Simulation summary

With RPBE, we obtain for a (112) slab of tetragonal Mn3Ga in I4/mmm (remark: relaxed again to a volume 8% smaller than its try's) a ΔE_H (RPBE) of -0.60 eV, a ΔE_N (RPBE) of -0.85 eV and a DFT-RPBE ΔΔE_ads(H − N) of 0.251 eV.
Calculations on a (201) slab of monoclinic ZrNb5C5 in C2/m with GGA-PBEsol yield a γ_surf of 2.5 J m⁻².
Calculations on the (20-21) surface of TiS in P-6m2 with r²SCAN yield a γ_surf of 1.7 J m⁻².
With r²SCAN, we obtain for orthorhombic ZrV3C in Pnma a modulus of rigidity of 95 GPa and an E of 246 GPa.
With r2SCAN+rVV10, we obtain for BiAs in R3m a formation energy from the elements of 0.0 eV/atom.
With r²SCAN, we obtain for a (01-15) slab of rhombohedral PrMg2Ni8Pd in R-3m a workfunction of 3.7 eV.
With G₀W₀@r2SCAN, we obtain for trigonal Mg2Ga2Se3S2 in P-3m1 (start: r²SCAN) a minimum direct G0W0 band gap (r2SCAN starting point) of 2.20 eV and a minimum direct gap minus fundamental gap from G0W0 on top of r2SCAN of 0.00 eV.
Calculations on orthorhombic NiIrGe2 in Pmn21 with r²SCAN yield a D_calc of 11.27 g cm⁻³, an energy relative to the most stable decomposition products of -21 meV atom⁻¹, a cohesion energy of 5.21 eV/atom and a total density of states (TDOS) at EF of 0.16 per eV per atom.
With r²SCAN, we obtain for a (001) slab of tetragonal LiNi4O5 in I4/m an adsorption energy of the undissociated H2 molecule with the r²SCAN meta-GGA of -0.14 eV.
Calculations on tetragonal LaPt2Si2 in P4/nmm with r²SCAN yield a bulk modulus B of 152 GPa.
Calculations on RbNaPdSb2 in Cmcm with r2SCAN+rVV10 yield a formation energy from the elements of -0.5 eV/atom.
With r2SCAN+rVV10, we obtain for orthorhombic Rb2MnF8 in Pnma (remark: the magnetic order is undecided) a net magnetic moment μ of 0.1 Bohr magnetons per atom.
Calculations on hexagonal MoSe2 in P63/mmc with HSE06+D3 yield an average volume per atom of 19 Å^3/atom.
With the study of a defect in HSE06 (with r2SCAN's lattice and size correction), we obtain for H_i in orthorhombic Sm3NS3 in Pnma a formation energy of interstitial H⁺ at the valence band maximum (HSE06, relative to H2 gas) of -1.24 eV.
Calculations on the (131) surface of MnNi5 in Cmmm with r²SCAN yield a workfunction of 4.8 eV.
With r²SCAN, we obtain for a (3-1-21) slab of rhombohedral FeCo3Ni3 in R3 a γ_surf of 2.3 J m⁻².